Calculated properties

Bi2Se in P-3m1; HSE06 with spin-orbit coupling; calculated energy band gap: 0.00 eV
W3MoSe8 in P-6m2; DD-r2SCANH with spin-orbit coupling; calculated energy band gap: 1.34 eV